DFT results

LaHCl2 (P6_3/mmc, no. 194), neutral V_La center, 32 atoms per supercell | r2SCAN+D3(BJ)-ATM | net spin magnetic moment per cell: 1 μ_B | largest local spin magnetic moment μ_spin: 0.486 μ_B